DFT results

crystal, theory, remark, result
CCH2CH2CO(ads) → CCHCH2CO(ads) + H(ads) on the Ru(0001) surface, r2SCAN+rVV10//rev-vdW-DF2, the same calculation in rev-vdW-DF2 missed its lab check, forward activation barrier from the adsorbed reactant 0.48 eV
CH3Cl(ads) → CH3(ads) + Cl(ads) on the Mo(321) surface, r2SCAN+rVV10//rev-vdW-DF2, the same calculation in rev-vdW-DF2 missed its lab check, forward activation barrier from the adsorbed reactant 0.23 eV; transition-state energy relative to the gas-phase reactant -0.79 eV